Computed values

At the r2SCAN level, AuNTi2 in R-3m shows a shear modulus μ of 100 GPa, an E of 255 GPa, a transverse contraction ratio of 0.28, a density of 9.51 g/cm³, a bulk modulus (K) of 189 GPa and a Ranganathan–Ostoja-Starzewski anisotropy index of 0.30.

At the r2SCAN level, La2MnPd4Ge3 in P-4m2 shows a shear modulus μ of 31.3 GPa, an E of 86.0 GPa, a transverse contraction ratio of 0.37, a density of 8.29 g/cm³, a bulk modulus (K) of 111 GPa and a Ranganathan–Ostoja-Starzewski anisotropy index of 1.2.

At the r2SCAN level, CaCuSn4 in Cmcm shows a shear modulus μ of 17.2 GPa, an E of 46.7 GPa, a transverse contraction ratio of 0.36, a density of 6.39 g/cm³, a bulk modulus (K) of 53.4 GPa and a Ranganathan–Ostoja-Starzewski anisotropy index of 1.3.

At the r2SCAN level, AgAu4Sn in C2/m shows a shear modulus μ of 18.5 GPa, an E of 52.9 GPa, a transverse contraction ratio of 0.43, a density of 15.3 g/cm³, a bulk modulus (K) of 120 GPa and a Ranganathan–Ostoja-Starzewski anisotropy index of 1.1.